## orthorhombic BaAg₂SnS₄ (010) [I222, orthorhombic], film thickness 7.1 Å
DFT-r2SCAN results
surface energy σ: 0.27 J/m^2

## monoclinic MgZnSi₂O₆ [Cm, monoclinic]
DFT-PBEsol results
E_form: -2.57 eV per atom

## trigonal Ga₅AlN₆ [P31m, trigonal]
DFT-PBE results
E_form: -0.60 eV per atom

## Mo2AlC MAX phase [P63/mmc], neutral N interstitial, 32-atom cell
DFT-PBE results
maximum change in position of a host atom: 0.130 Å

## tetragonal FeCo₂Ni [P4/mmm, tetragonal]
SevenNet-l3i5 (machine-learned potential) results
incompressibility: 462 GPa

## zinc-blende BP [F-43m]
DFT-PBE results
remark: doubtful: it includes the strain energy of another functional's geometry
E_form: -0.43 eV per atom
measured: formation enthalpy -29 kcal/mol (cubic, 295 K, from violet phosphorus)

## rammelsbergite (NiAs₂) [Pnnm, orthorhombic], (010)-oriented surface, film thickness 11.5 Å
DFT-PBEsol results
vacuum work function: 4.88 eV

## In2GaP3 [Imm2], (010) surface, 18.2 Å film
DFT-PBEsol results
electron affinity χ: 4.05 eV